Simulation summary

1. monoclinic barium bismuth oxide (space group C2/m), -2% (001) biaxial strain: DFT (PBEsol) strain energy per atom 6.994 meV per atom, mean biaxial stress (tension positive) -3.462 GPa
2. Hf2Nb2C3N (space group Pmmm): hybrid DFT (HSE06) density of states within about 0.2 eV of the Fermi energy 0.180 states/eV per atom
3. Au3VTe4 (gold vanadium telluride) (space group P-43m): DFT (LDA) calculated bandgap energy 0.51 eV
4. Y3GaAl2N6 (yttrium gallium aluminum nitride) (space group P3m1): DFT (PBEsol) lowest zone-centre optic mode frequency (negative when imaginary) 40.88 1/cm, orientationally averaged electronic relative permittivity εr,∞ 6.426, zero-frequency electronic refractive index (directional average) 2.535, Δn (ne − no) -0.125
5. HfSiCSn (space group R3m): DFT (r2SCAN) lowest zone-centre optic mode frequency (negative when imaginary) 32.67 1/cm
6. HfMoSe2Te2 (space group P-6m2): r2SCAN+rVV10 bulk modulus K 36 GPa
7. Mg2ScSn intermetallic (space group P4/mmm), external pressure of 6 GPa: DFT (LDA) (remark: without LO-TO splitting) highest Γ-point phonon frequency 314 1/cm
8. Ge4S7O (space group P1): HISS atomic volume 23.0 A^3/atom